First-principles data

Within ωB97M-V/SMD//B3LYP-D4, the third intermediate in the aqueous cleavage of the Si-O bond of Si(NH2)(OH)2-OSiH3 (a cluster model of silicon oxynitride) by two HF (3 further explicit waters, etchant at 1 mol/L, its parts already together, associative path; at this point: adduct) is found to have a Si-O Wiberg bond order (bond to the leaving group) of 0.40, an intrinsic atomic orbital charge on the central Si of 1.90 e and an intrinsic atomic orbital charge on the leaving O of -0.84 e.

the second transition state in the aqueous cleavage of the Si-O bond of Si(NH2)(OH)2-OSiH3 (a cluster model of silicon oxynitride) by HF with HCl (3 further explicit waters, etchant at 1 mol/L, its parts already together, associative path; at this point: H transfer) was studied in ωB97M-V/SMD//B3LYP-D4, where its Si-O Wiberg bond order (bond to the leaving group) equals 0.47, its intrinsic atomic orbital charge on the central Si equals 1.91 e and its intrinsic atomic orbital charge on the leaving O equals -0.90 e.